DFT results

crystal; space group; case; theory; remark; result
AlN; F-43m; Mg on Al's site at the intrinsic stacking fault on (111), charge -1; PBEsol on rescaled r2SCAN geometries (VASP); "not checked against measurements; uncertain by about 0.02 eV from the potential step across the fault"; "dopant segregation energy at the site closest to the fault plane, taken from the side of the polar fault with the lower dopant energy, negative values meaning segregation is favored 0.258 eV; dopant segregation energy at the most favorable site near the fault, taken from the side of the polar fault with the lower dopant energy, negative values meaning segregation is favored -0.013 eV"
rutile (titanium dioxide); -; Ti-site Hg, charge -1, spin 1/2, about Ci symmetry, nucleus: Ti with 6 O at 1.91 to 1.99 Å, 3.56 Å from the atom with the most spin, mean of 2 alike; DD-PBE0 on HSE06 geometries; this charge is never the stable one; "A_iso(⁴⁷Ti) -0.12 MHz; A_dip(⁴⁷Ti) (A∥ = A_iso + 2A_dip) -0.33 MHz; ⁴⁷Ti quadrupolar coupling constant -13.8 MHz; Voronoi spin population of the atom 0.002 electrons"